First-principles data

Calculations on electrons in SrBi2O4 (C2/m) with r2SCAN+SOC yield a Seebeck coefficient α for a doping density of 1e+18/cm³ at room temperature of -531 μV/K, a Seebeck coefficient α for a doping density of 1e+19/cm³ at room temperature of -334 μV/K, a Seebeck coefficient α for a doping density of 1e+20/cm³ at room temperature of -150 μV/K and a Seebeck coefficient α for a doping density of 1e+21/cm³ at room temperature of -25 μV/K.
With r2SCAN+SOC, we obtain for hole transport in MgAl2Se4 (I-4) a Seebeck coefficient α for a doping density of 1e+18/cm³ at room temperature of 664 μV/K, a Seebeck coefficient α for a doping density of 1e+19/cm³ at room temperature of 467 μV/K, a Seebeck coefficient α for a doping density of 1e+20/cm³ at room temperature of 277 μV/K and a Seebeck coefficient α for a doping density of 1e+21/cm³ at room temperature of 125 μV/K.
Calculations on holes in BiScSe3 (R3m) with r2SCAN+SOC (remark: The undoped crystal's own electrons and holes change the coefficient by 10 μV/K or more up to 10¹⁸ per cm³ at 600 K and up to 10¹⁹ at 900 K, and the second set's often at heavier doping and lower temperature too. Those values hang on the gap, and on giving electrons and holes the same relaxation time. r2SCAN usually makes a gap too narrow. HSE06 gives these bands a gap of 0.65 eV) yield a Seebeck coefficient α for a doping density of 1e+18/cm³ at room temperature of 398 μV/K, a Seebeck coefficient α for a doping density of 1e+19/cm³ at room temperature of 208 μV/K, a Seebeck coefficient α for a doping density of 1e+20/cm³ at room temperature of 84 μV/K and a Seebeck coefficient α for a doping density of 1e+21/cm³ at room temperature of 24 μV/K.
With HSE06+SOC, we obtain for negative charge carriers (e⁻) in K2AgAs (Cmcm) a Seebeck coefficient α for a doping density of 1e+18/cm³ at room temperature of -410 μV/K, a Seebeck coefficient α for a doping density of 1e+19/cm³ at room temperature of -218 μV/K, a Seebeck coefficient α for a doping density of 1e+20/cm³ at room temperature of -79 μV/K and a Seebeck coefficient α for a doping density of 1e+21/cm³ at room temperature of -32 μV/K.
Calculations on negative charge carriers (e⁻) in CdZnSe2 (P-4m2) with HSE06+SOC yield a Seebeck coefficient α for a doping density of 1e+18/cm³ at room temperature of -230 μV/K, a Seebeck coefficient α for a doping density of 1e+19/cm³ at room temperature of -80 μV/K and a Seebeck coefficient α for a doping density of 1e+20/cm³ at room temperature of -22 μV/K.
Calculations on holes in beta-SbO2 (C2/c) with HSE06+SOC yield a Seebeck coefficient α for a doping density of 1e+18/cm³ at room temperature of 632 μV/K, a Seebeck coefficient α for a doping density of 1e+19/cm³ at room temperature of 434 μV/K, a Seebeck coefficient α for a doping density of 1e+20/cm³ at room temperature of 238 μV/K and a Seebeck coefficient α for a doping density of 1e+21/cm³ at room temperature of 74 μV/K.
Calculations on negative charge carriers (e⁻) in Ag2InGaTe4 (I-4) with HSE06+SOC yield a Seebeck coefficient α for a doping density of 1e+18/cm³ at room temperature of -194 μV/K and a Seebeck coefficient α for a doping density of 1e+19/cm³ at room temperature of -63 μV/K.
Calculations on hole transport in CaFe2O4-type strontium scandate with r2SCAN+SOC yield a Seebeck coefficient α for a doping density of 1e+18/cm³ at room temperature of 675 μV/K, a Seebeck coefficient α for a doping density of 1e+19/cm³ at room temperature of 477 μV/K, a Seebeck coefficient α for a doping density of 1e+20/cm³ at room temperature of 283 μV/K and a Seebeck coefficient α for a doping density of 1e+21/cm³ at room temperature of 110 μV/K.
Calculations on negative charge carriers (e⁻) in Ag2PbGeS4 (Ama2) with HSE06+SOC yield a Seebeck coefficient α for a doping density of 1e+18/cm³ at room temperature of -562 μV/K, a Seebeck coefficient α for a doping density of 1e+19/cm³ at room temperature of -367 μV/K, a Seebeck coefficient α for a doping density of 1e+20/cm³ at room temperature of -189 μV/K and a Seebeck coefficient α for a doping density of 1e+21/cm³ at room temperature of -52 μV/K.
With HSE06+SOC, we obtain for hole transport in rock salt lanthanum antimonide a Seebeck coefficient α for a doping density of 1e+18/cm³ at room temperature of -11 μV/K, a Seebeck coefficient α for a doping density of 1e+19/cm³ at room temperature of -11 μV/K, a Seebeck coefficient α for a doping density of 1e+20/cm³ at room temperature of -8 μV/K and a Seebeck coefficient α for a doping density of 1e+21/cm³ at room temperature of 28 μV/K.
With r2SCAN+SOC, we obtain for holes in Rb3TlO3 (P21/c) (remark: The holes are so heavy that they may hop rather than move in bands, which the calculation assumes) a Seebeck coefficient α for a doping density of 1e+18/cm³ at room temperature of 781 μV/K, a Seebeck coefficient α for a doping density of 1e+19/cm³ at room temperature of 583 μV/K, a Seebeck coefficient α for a doping density of 1e+20/cm³ at room temperature of 384 μV/K and a Seebeck coefficient α for a doping density of 1e+21/cm³ at room temperature of 184 μV/K.
Calculations on hole transport in La3BiO6 (R-3) with HSE06+SOC yield a Seebeck coefficient α for a doping density of 1e+18/cm³ at room temperature of 684 μV/K, a Seebeck coefficient α for a doping density of 1e+19/cm³ at room temperature of 486 μV/K, a Seebeck coefficient α for a doping density of 1e+20/cm³ at room temperature of 288 μV/K and a Seebeck coefficient α for a doping density of 1e+21/cm³ at room temperature of 93 μV/K.
With r2SCAN+SOC, we obtain for negative charge carriers (e⁻) in SrCaCr2O8 (I-4m2) a Seebeck coefficient α for a doping density of 1e+18/cm³ at room temperature of -541 μV/K, a Seebeck coefficient α for a doping density of 1e+19/cm³ at room temperature of -344 μV/K, a Seebeck coefficient α for a doping density of 1e+20/cm³ at room temperature of -161 μV/K and a Seebeck coefficient α for a doping density of 1e+21/cm³ at room temperature of -46 μV/K.
With r2SCAN+SOC, we obtain for negative charge carriers (e⁻) in ZrRh3B (Pm-3m) (remark: The undoped crystal's own electrons and holes change the coefficient by 10 μV/K or more up to 10²⁰ per cm³ at 300 K, up to 10²⁰ at 600 K and up to 10²⁰ at 900 K, and the second set's often at heavier doping and lower temperature too. Those values, of which some even have their sign reversed, hang on the overlap, and on giving electrons and holes the same relaxation time. r2SCAN can close a real gap. HSE06 gives these bands no gap) a Seebeck coefficient α for a doping density of 1e+18/cm³ at room temperature of -11 μV/K, a Seebeck coefficient α for a doping density of 1e+19/cm³ at room temperature of -11 μV/K, a Seebeck coefficient α for a doping density of 1e+20/cm³ at room temperature of -14 μV/K and a Seebeck coefficient α for a doping density of 1e+21/cm³ at room temperature of -22 μV/K.
Calculations on negative charge carriers (e⁻) in strontium zinc oxide (Pna21) with r2SCAN+SOC yield a Seebeck coefficient α for a doping density of 1e+18/cm³ at room temperature of -362 μV/K, a Seebeck coefficient α for a doping density of 1e+19/cm³ at room temperature of -176 μV/K and a Seebeck coefficient α for a doping density of 1e+20/cm³ at room temperature of -51 μV/K.
Calculations on hole transport in 1T-zirconium disulfide with HSE06+SOC yield a Seebeck coefficient α for a doping density of 1e+18/cm³ at room temperature of 573 μV/K, a Seebeck coefficient α for a doping density of 1e+19/cm³ at room temperature of 374 μV/K, a Seebeck coefficient α for a doping density of 1e+20/cm³ at room temperature of 176 μV/K and a Seebeck coefficient α for a doping density of 1e+21/cm³ at room temperature of 42 μV/K.
Calculations on hole transport in InGa3O6 (Cm) with r2SCAN+SOC yield a Seebeck coefficient α for a doping density of 1e+18/cm³ at room temperature of 707 μV/K, a Seebeck coefficient α for a doping density of 1e+19/cm³ at room temperature of 509 μV/K, a Seebeck coefficient α for a doping density of 1e+20/cm³ at room temperature of 311 μV/K and a Seebeck coefficient α for a doping density of 1e+21/cm³ at room temperature of 117 μV/K.
With HSE06+SOC, we obtain for hole transport in BiGa3(BO3)4 (R32) a Seebeck coefficient α for a doping density of 1e+18/cm³ at room temperature of 621 μV/K, a Seebeck coefficient α for a doping density of 1e+19/cm³ at room temperature of 424 μV/K, a Seebeck coefficient α for a doping density of 1e+20/cm³ at room temperature of 233 μV/K and a Seebeck coefficient α for a doping density of 1e+21/cm³ at room temperature of 84 μV/K.
Calculations on hole transport in Ag3CrO4F (P-43m) with HSE06+SOC yield a Seebeck coefficient α for a doping density of 1e+18/cm³ at room temperature of 628 μV/K, a Seebeck coefficient α for a doping density of 1e+19/cm³ at room temperature of 430 μV/K, a Seebeck coefficient α for a doping density of 1e+20/cm³ at room temperature of 237 μV/K and a Seebeck coefficient α for a doping density of 1e+21/cm³ at room temperature of 83 μV/K.
With r2SCAN+SOC, we obtain for holes in CaZnOS (P63mc) a Seebeck coefficient α for a doping density of 1e+18/cm³ at room temperature of 559 μV/K, a Seebeck coefficient α for a doping density of 1e+19/cm³ at room temperature of 364 μV/K, a Seebeck coefficient α for a doping density of 1e+20/cm³ at room temperature of 184 μV/K and a Seebeck coefficient α for a doping density of 1e+21/cm³ at room temperature of 58 μV/K.
With r2SCAN+SOC, we obtain for electrons in Bi3TaO7 (C2221) a Seebeck coefficient α for a doping density of 1e+18/cm³ at room temperature of -630 μV/K, a Seebeck coefficient α for a doping density of 1e+19/cm³ at room temperature of -433 μV/K, a Seebeck coefficient α for a doping density of 1e+20/cm³ at room temperature of -245 μV/K and a Seebeck coefficient α for a doping density of 1e+21/cm³ at room temperature of -86 μV/K.
Calculations on negative charge carriers (e⁻) in Bi4Se5S (C2/m) with HSE06+SOC yield a Seebeck coefficient α for a doping density of 1e+18/cm³ at room temperature of -94 μV/K, a Seebeck coefficient α for a doping density of 1e+19/cm³ at room temperature of -129 μV/K and a Seebeck coefficient α for a doping density of 1e+20/cm³ at room temperature of -72 μV/K.
Calculations on hole transport in trirutile zinc tantalate with HSE06+SOC yield a Seebeck coefficient α for a doping density of 1e+18/cm³ at room temperature of 576 μV/K, a Seebeck coefficient α for a doping density of 1e+19/cm³ at room temperature of 379 μV/K, a Seebeck coefficient α for a doping density of 1e+20/cm³ at room temperature of 192 μV/K and a Seebeck coefficient α for a doping density of 1e+21/cm³ at room temperature of 68 μV/K.
With HSE06+SOC, we obtain for negative charge carriers (e⁻) in Al4B6O15 (R3) a Seebeck coefficient α for a doping density of 1e+18/cm³ at room temperature of -428 μV/K, a Seebeck coefficient α for a doping density of 1e+19/cm³ at room temperature of -235 μV/K and a Seebeck coefficient α for a doping density of 1e+20/cm³ at room temperature of -81 μV/K.
With r2SCAN+SOC, we obtain for negative charge carriers (e⁻) in Sr4ZrTi3O12 (Pmmm) a Seebeck coefficient α for a doping density of 1e+18/cm³ at room temperature of -608 μV/K, a Seebeck coefficient α for a doping density of 1e+19/cm³ at room temperature of -410 μV/K, a Seebeck coefficient α for a doping density of 1e+20/cm³ at room temperature of -222 μV/K and a Seebeck coefficient α for a doping density of 1e+21/cm³ at room temperature of -79 μV/K.
With r2SCAN+SOC, we obtain for negative charge carriers (e⁻) in MgHfF6 (Fm-3m) (remark: The electrons are so heavy that they may hop rather than move in bands, which the calculation assumes) a Seebeck coefficient α for a doping density of 1e+18/cm³ at room temperature of -828 μV/K, a Seebeck coefficient α for a doping density of 1e+19/cm³ at room temperature of -630 μV/K, a Seebeck coefficient α for a doping density of 1e+20/cm³ at room temperature of -432 μV/K and a Seebeck coefficient α for a doping density of 1e+21/cm³ at room temperature of -238 μV/K.
Calculations on electrons in AgAlSe2 (P42/m) with HSE06+SOC yield a Seebeck coefficient α for a doping density of 1e+18/cm³ at room temperature of -439 μV/K, a Seebeck coefficient α for a doping density of 1e+19/cm³ at room temperature of -244 μV/K, a Seebeck coefficient α for a doping density of 1e+20/cm³ at room temperature of -79 μV/K and a Seebeck coefficient α for a doping density of 1e+21/cm³ at room temperature of -52 μV/K.
With r2SCAN+SOC, we obtain for electrons in BaAl4O7 (C2/c) a Seebeck coefficient α for a doping density of 1e+18/cm³ at room temperature of -386 μV/K, a Seebeck coefficient α for a doping density of 1e+19/cm³ at room temperature of -197 μV/K and a Seebeck coefficient α for a doping density of 1e+20/cm³ at room temperature of -60 μV/K.
With r2SCAN+SOC, we obtain for holes in Ruddlesden-Popper Ba2PbO4 (I4/mmm) a Seebeck coefficient α for a doping density of 1e+18/cm³ at room temperature of 753 μV/K, a Seebeck coefficient α for a doping density of 1e+19/cm³ at room temperature of 555 μV/K, a Seebeck coefficient α for a doping density of 1e+20/cm³ at room temperature of 358 μV/K and a Seebeck coefficient α for a doping density of 1e+21/cm³ at room temperature of 171 μV/K.
With HSE06+SOC, we obtain for hole transport in YGaO3 (C2/c) a Seebeck coefficient α for a doping density of 1e+18/cm³ at room temperature of 623 μV/K, a Seebeck coefficient α for a doping density of 1e+19/cm³ at room temperature of 426 μV/K, a Seebeck coefficient α for a doping density of 1e+20/cm³ at room temperature of 234 μV/K and a Seebeck coefficient α for a doping density of 1e+21/cm³ at room temperature of 81 μV/K.
With HSE06+SOC, we obtain for electrons in Ba2SrF6 (Immm) a Seebeck coefficient α for a doping density of 1e+18/cm³ at room temperature of -406 μV/K, a Seebeck coefficient α for a doping density of 1e+19/cm³ at room temperature of -215 μV/K and a Seebeck coefficient α for a doping density of 1e+20/cm³ at room temperature of -69 μV/K.
Calculations on electrons in YCo3O6 (C2/m) with r2SCAN+U+SOC yield a Seebeck coefficient α for a doping density of 1e+18/cm³ at room temperature of -683 μV/K, a Seebeck coefficient α for a doping density of 1e+19/cm³ at room temperature of -485 μV/K, a Seebeck coefficient α for a doping density of 1e+20/cm³ at room temperature of -291 μV/K and a Seebeck coefficient α for a doping density of 1e+21/cm³ at room temperature of -125 μV/K.